DFT results

HSE06 predicts that the (0001) surface of hexagonal germanium dioxide (5.8-Å-thick slab) has an IP of 9.37 eV.
LDA predicts that the (110) surface of sphalerite-type cadmium selenide (4.3-Å-thick slab) has an IP of 5.98 eV. Experiment gives CdSe (phase not stated) an ionisation energy of 6.62 eV (single crystal, (110) face, 1x1 surface).
MACE-MPA-0 (machine-learned potential) predicts that a neutral Si vacancy in MnP-type PdSi (Pnma) (32-atom cell, Si-rich) has a defect formation energy of 0.94 eV.
PBE predicts that Sb substituting for Ge in GeSi2N4 (Cc) (1 in 4) has a unit cell dimension a of 6.606 Å, a lattice constant b of 9.578 Å, a unit-cell parameter c of 5.754 Å, an average distance from the dopant site to its 4 nearest neighbors of 2.082 Å and a change in cell volume per atom of 3.697 %.